{"formula": "a free-standing (210) film of 8 cation layers cut from antipolar orthorhombic (Pbca) ZrO2", "case": "indexed on a 10.1 × 5.3 × 5.1 Å cell, with 6 H2O taken up on each face per 74 Å² cell", "xc": "r2SCAN+rVV10", "remark": "not checked against measurements; sensitive to the arrangement of H", "magnitude of the difference between its faces' vacuum levels [eV]": 0.00, "change in ionisation energy from the bare film (from the bulk band edge, mean of both faces) [eV]": 0.16}
{"formula": "Pca2_1 Hf₀.₅Zr₀.₅O₂ (010) slab in vacuum (6 cation layers)", "case": "polar axis: c, cation order: alternating Hf/Zr planes, cell: 1×2, adsorbates: none", "xc": "r2SCAN+rVV10", "remark": "not checked against measurements; it may have no barrier to the lower form; only metastable", "magnitude of the difference between its faces' vacuum levels [eV]": 0.80}